With PBEsol on HSE06 geometries, we obtain for the S_{O}–Sn_{Hf} center in baddeleyite-type HfO2 (charge +1, spin 1/2, on the O site with 3 Hf at a mean 2.08 Å, about C1 symmetry, nucleus: Hf with 6 O at 2.06 to 2.18 Å and 1 S at 2.48 Å, 2.48 Å from the atom with the most spin) (remark: this charge is never the stable one) a net spin on the atom (in its Voronoi cell) of 0.001 electrons.
Calculations on a C atom (bonded to 2 H and 2 F) of intact adsorbed CH2F2 on Ru(0001) surface with a 1/4 ML p(2×2) oxygen adlayer in hcp hollow sites (coverage 0.99 per nm²) with PBEsol ΔSCF on r2SCAN+rVV10 geometries (remark: its lab check passed, but had no case like this) yield a core-level C 1s binding energy (from the Fermi level, calibrated to one measured line) of 288.96 eV.
Calculations on Cu on Si's site in 3C-SiC in F-43m (3C polytype, charge 0, spin 3/2, about Td symmetry, nucleus: Si with 4 C at 1.88 to 1.89 Å, 6.17 Å from the atom with the most spin, mean of 12 alike) with r2SCAN on HSE06 geometries (remark: the isotropic part lacks core polarization) yield an isotropic ²⁹Si hyperfine coupling a of -0.33 MHz and an axial ²⁹Si hyperfine coupling b (A∥ = a + 2b) of -0.30 MHz.
With B3LYP-D4/C-PCM, we obtain for the first transition state in the aqueous cleavage of the Si-C bond of SiF3-C6H5 (a cluster model of a low-k film, as made or after a plasma) by HF (3 further explicit waters, etchant at 1 mol/L, associative path; at this point: Si-F forms and H transfer) a Si-C distance (bond to the leaving group) of 1.835 Å, a magnitude of the imaginary frequency of 200 cm-1, a Si-F distance (forming bond) of 2.352 Å and an angle between the forming bond and the bond to the leaving group of 83 degrees.
With HSE06 ΔSCF on r2SCAN+rVV10 geometries, we obtain for an O atom (bonded to C and Hf, and to Al of the surface) of intact adsorbed Hf(OEt)4 on a-Al2O3 (7.2 OH/nm²) (coverage 0.45 per nm²) (remark: its lab check passed, but had no case like this; one small patch, and a learned potential made the glass; the surface is metastable, as it has a lower form; a bond of the surface opens) a core-level O 1s binding energy (from the vacuum level of the adsorbate-free surface, calibrated to one measured line) of 536.18 eV and a core-level O 1s binding-energy shift (relative to the substrate's own line) of 0.19 eV.
With LAK on r2SCAN geometries, we obtain for wurtzite CdS (P63mc) with Al on 6.25% of the Cd sites (1.2×10²¹ cm⁻³) (periodic array of neutral dopants, at the undoped r2SCAN+rVV10 lattice, no spin-orbit coupling) (remark: the same calculation in HSE06 missed its lab check) an optical effective mass along c (undoped host with as many electrons in rigid bands) of 0.490 m_e and an optical effective mass perpendicular to c (undoped host with as many electrons in rigid bands) of 0.518 m_e.
Calculations on a Zn atom (neighbours O at 1.89, 1.91 and 2.05 Å; H at 1.82 Å; nearest metal Zn at 3.17 Å; 1.82 Å from the defect) at an O vacancy with one H 2.7 Å away (charge 0; as H on metal; the missing O was bonded to 1 In, 1 Ga and 1 Zn; the metals nearest to the vacant site are In at 2.0 Å, Zn at 2.1 Å, Zn at 2.3 Å, Zn at 3.1 Å and In at 3.2 Å) in a-InGaZnO4 with HSE06 on r2SCAN geometries (remark: not checked against measurements; a learned potential made the glass; the structure isn't a minimum in HSE06; it may ionize in a larger cell; the isotropic part lacks core polarization; this form is never the stable one in HSE06) yield an isotropic ⁶⁷Zn hyperfine coupling of 11.2 MHz, a principal ⁶⁷Zn hyperfine value (smallest in size) of 8.8 MHz, a principal ⁶⁷Zn hyperfine value (middle in size) of 9.5 MHz and a principal ⁶⁷Zn hyperfine value (largest in size) of 15.4 MHz.
Calculations on diffusion of B along the Σ9 (221)[1-10] symmetric tilt grain boundary of fcc Rh with RPBE (remark: the same calculation in r2SCAN missed its lab check) yield an activation energy including any defect formation (along [1-10]) of 0.34 eV, an activation energy including any defect formation (along [11-4]) of 2.18 eV, an activation energy in the easiest direction minus the bulk's of -1.70 eV and an activation energy in the easiest direction minus the bulk's, plus the segregation energy of -2.62 eV.